r²SCAN predicts that Bi1 N1 Ti3 (space group No. 63) has a shear modulus of 55.4 GPa, a Young's modulus of 144 GPa, a Poisson ratio of 0.30, a density of 7.60 g/cm³, a hydrostatic bulk modulus of 114 GPa and a universal anisotropy index of 0.62.

r²SCAN predicts that orthorhombic Pr2NiO4 (space group No. 64) has a Neel temperature without 4f moments of 239 K, a mean field temperature without 4f moments of 539 K and a Curie Weiss temperature without 4f moments of -495 K.

r²SCAN predicts that Cs1 O6 Pa1 Pu1 (space group No. 74) has a volume of 20 Å³/atom.

r²SCAN gives Ag2 Rh1 Y8 (space group No. 12) a site moments (Rh) of 0.05 μB.

HSE gives C12H16Cu3N16O2 (space group No. 12) a sizes of the largest moments within atomic spheres (Cu) of 0.73 μB.

r²SCAN predicts that SmIr2B2 (space group Fddd) has a states at Fermi level with spin-orbit coupling of 0.39 per eV per atom.

r²SCAN predicts that Mn1 Nd1 O1 Sb1 (space group No. 129) has an electron mass (in the ab plane) of 2.3 m_e and an electron mass (along c) of 2.7 m_e.

r²SCAN predicts that Co5SiB2 (space group I4/mcm) has a field gradient Vzz (Si) of 0.84 ×10²¹ V/m², a field gradient's asymmetry (Si) of 0.00, a field gradient Vzz (B) of 0.30 ×10²¹ V/m², a field gradient's asymmetry (B) of 0.32, a quadrupole coupling size (B) of 0.296 MHz and a highest NQR line (B) of 0.151 MHz.

r2SCAN+rVV10 gives Bi2 Ca1 In2 (space group No. 139) a states at Fermi level with spin-orbit coupling of 0.40 per eV per atom.

r²SCAN predicts that Al1 Sr1 Zn11 (space group No. 12) has an elastic constant (C46) of -1.0 GPa.

r²SCAN gives In1 La2 (space group No. 62) a site moments (In) of -0.06 μB.

r²SCAN predicts that Cu1 Ta2 W1 (space group No. 123) has a colour CIELAB (L*) of 78, a colour CIELAB (a*) of 5, a colour CIELAB (b*) of 1 and a colour CIELAB (C*) of 5.

r²SCAN predicts that LaZnAl (space group Imma) has a unscreened plasma energy of free electrons of 4.63 eV, a least unscreened plasma energy over polarisations of 4.33 eV, a lowest plasmon of 12.78 eV, a plasmonic quality −ε1/ε2 at 633 nm of 0.20, a sunlight absorbed by an opaque piece of 34 % and a daylight through a 10 nm film of 17 %.

r²SCAN predicts that PdAu2Bi (space group P4/mmm) has a states at the Fermi level per eV per atom of its element (Pd 4d) of 0.26, a states at the Fermi level per eV per atom of its element (Au 5d) of 0.085, a states at the Fermi level per eV per atom of its element (Bi 6s) of 0.035 and a states at the Fermi level per eV per atom of its element (Bi 6p) of 0.46.

r2SCAN+rVV10 predicts that TlTeF5 (space group Pnma) has a hole density of states mass of 2.7 m_e, an effective density of valence states at 300 K of 1.1e+20 per cm³ and a distance to the next valence band of 0.00 eV.

r²SCAN gives barium pyroborate (Ba2B2O5) (space group No. 14) a bulk over shear modulus of 3.07, a longitudinal sound speed of 4.64 km/s, a transverse sound speed of 2.21 km/s, a mean sound speed of 2.49 km/s, a Debye temperature of 295 K and a minimum lattice thermal conductivity of 0.80 W/(m K).

r²SCAN gives ordered NiGe0.5Si0.5 (space group No. 11) a resistivity times mean free path along worst axis of 16.3 ×10⁻¹⁶ Ω m².

r²SCAN gives In1 Ni1 Rh1 Sc1 (space group No. 216) a states at the Fermi level per eV per atom of its element (Sc 3d) of 0.50, a states at the Fermi level per eV per atom of its element (Ni 3d) of 0.98, a states at the Fermi level per eV per atom of its element (Rh 4d) of 0.70, a states at the Fermi level per eV per atom of its element (In 5s) of 0.036 and a states at the Fermi level per eV per atom of its element (In 5p) of 0.48.

r2SCAN+U+rVV10 gives Rb3NaMn2Br9 (space group P-3m1) a mean Bader basin volume (Rb) of 29.8 Å³, a mean Bader basin volume (Na) of 8.5 Å³, a mean Bader basin volume (Mn) of 11.3 Å³ and a mean Bader basin volume (Br) of 37.4 Å³.

r2SCAN+rVV10 predicts that Cr1 Fr2 Se2 (space group No. 72) has a distance to the next valence band of its spin of 0.07 eV.

r²SCAN gives B2 ScIr a shear modulus of 84.0 GPa, a Young's modulus of 218 GPa, a Poisson ratio of 0.30, a density of 11.9 g/cm³, a hydrostatic bulk modulus of 181 GPa and a universal anisotropy index of 0.05.

r²SCAN gives Ta2Ru6B (space group Fm-3m) an elastic constant (C11) of 449 GPa, an elastic constant (C12) of 227 GPa and an elastic constant (C44) of 181 GPa.

r²SCAN gives Al1 Ni2 Pt6 (space group No. 136) a nearest neighbours (Pt–Al) of 2.57 Å and a nearest neighbours (Ni–Pt) of 2.63 Å.

r2SCAN shifted to the HSE06 gap predicts that B1 Cl2 O3 Rb1 Zn2 (space group No. 155) has a refractive index at long wavelengths of 1.55, an electronic permittivity of 2.39, a refractive index at 589 nm of 1.56, a birefringence at long wavelengths of 0.015, a birefringence at 589 nm of 0.017 and a Abbe number of 54.

r2SCAN+U gives Ga1 Mg1 O4 V1 (space group No. 74) a gap slope with pressure of -5.0 meV/GPa, a calculated gap slope with log volume of 0.96 eV, a calculated least direct gap slope with log volume of 0.34 eV, a log moment slope with log volume of 0.24 and a hydrostatic bulk modulus of 194 GPa.

r²SCAN gives Mg2 Pt1 Sn2 (space group No. 12) an elastic constant (C44) of 3.2 GPa, an elastic constant (C55) of 30.6 GPa, an elastic constant (C66) of 22.8 GPa, an elastic constant (C15) of -2.7 GPa, an elastic constant (C25) of -5.7 GPa and an elastic constant (C35) of -6.1 GPa.

HSE gives Np1 O5 Se1 (space group No. 11) a sizes of the largest moments within atomic spheres (Np) of 0.78 μB.

r²SCAN predicts that Ga1 Rh1 Ti1 (space group No. 194) has an electrons per atom (filled shells, Ga 4p) of 2.4 and a band centre from the Fermi level (filled shells, Ga 4p) of -3.29 eV.

r²SCAN predicts that Hf1 N5 Zr5 (space group No. 12) has an elastic constant (C46) of 0.6 GPa.

HSE gives Br8 Ga2 Zn1 (space group No. 12) a calculated least direct gap of 4.19 eV and a calculated band gap with spin-orbit coupling of 4.07 eV.

r2SCAN+rVV10 predicts that Au1 Np1 Rb1 S3 (space group No. 63) has a site moments (Au) of -0.04 μB and a site moments (Np) of 2.99 μB.

r2SCAN shifted to the HSE06 gap predicts that InF3 (space group Pnma) has a refractive index at long wavelengths of 1.58, an electronic permittivity of 2.51, a refractive index at 589 nm of 1.60, a birefringence at long wavelengths of 0.036, a birefringence at 589 nm of 0.036 and a Abbe number of 67. Experimentally, InF3 (R-3c) has a refractive index of 1.453 (at 589 nm).